With r2SCAN, we obtain for Ga$_{3}$S$_{11}$TeY$_{15}$ (P1, No. 1) a DOS at the Fermi level of 0.31 per eV per atom.

Calculations on VO2 (Pbca) with r2SCAN yield a DOS at the Fermi level of 0.069 per eV per atom.

Calculations on Ba$_{3}$O$_{14}$ (Amm2, No. 38) with r2SCAN+rVV10 yield a DOS at the Fermi level of 0.15 per eV per atom.

With r2SCAN, we obtain for Al$_{2}$IrPbPd$_{2}$ (I4/mmm, No. 139) a DOS at the Fermi level of 0.25 per eV per atom.

With r2SCAN+rVV10, we obtain for Si$_{9}$Y$_{4}$ (P$\bar{6}$, No. 174) a DOS at the Fermi level of 0.25 per eV per atom.

Calculations on As$_{3}$HMo$_{3}$Na$_{4}$ (P2$_{1}$/m, No. 11) (NSP calculation) with r2SCAN+rVV10 yield a DOS at the Fermi level of 0.30 per eV per atom.

With r2SCAN, we obtain for Al$_{2}$B$_{4}$C$_{4}$Ta$_{3}$Ti$_{5}$ (P6$_{3}$/mmc, No. 194) a DOS at the Fermi level of 0.209 per eV per atom.

Calculations on Ba2C20F3 (Pmmm) with r2SCAN yield a DOS at the Fermi level of 0.078 per eV per atom.

With r2SCAN, we obtain for As$_{2}$FeMo (P2$_{1}$/m, No. 11) (NSP calculation) a DOS at the Fermi level of 0.809 per eV per atom.

Calculations on GeTeTi (P4/nmm, No. 129) with r2SCAN yield a DOS at the Fermi level of 0.301 per eV per atom.

Calculations on CuGeNd (P6$_{3}$/mmc, No. 194) with r2SCAN yield a DOS at the Fermi level of 0.32 per eV per atom.

Calculations on C$_{21}$Sc$_{17}$Ta$_{4}$Ti$_{4}$ (P$\bar{1}$, No. 2) with r2SCAN yield a DOS at the Fermi level of 0.213 per eV per atom.